Calculated properties

* Pr<sub>5</sub>Si<sub>2</sub>O<sub>8</sub>(SeO<sub>3</sub>)<sub>3</sub>F [P-1], F self-interstitial: r²SCAN with HSE06 band edges (remark: 4f levels left out) charge-state transition level (-1/+1) referenced to the VBM 1.50 eV, charge-state transition level (-1/+1) under the CBM 4.09 eV
* 6H-Ba<sub>3</sub>CaRu<sub>2</sub>O<sub>9</sub>, (0001)-oriented surface, top layer half a layer of Ca, then 3 O, from the bulk band edges: DFT-HSE06 E<sub>vac</sub> − E<sub>VBM</sub> 4.02 eV